Simulation summary

DFT-r2SCAN predicts that Na2PbTiO4 (Pc, #7) (spin polarisation off) has an E_form of -2.23 eV per atom.

DFT-r2SCAN predicts that Sr2ReTcO6 (Fm-3m) has an E_form of -2.37 eV per atom.

r2SCANh gives ellisite (Tl3AsS3) (R3m) an E_form of -0.40 eV per atom.

DFT-r2SCAN gives MgTiN2 (R-3m, #166) an E_form of -1.54 eV per atom.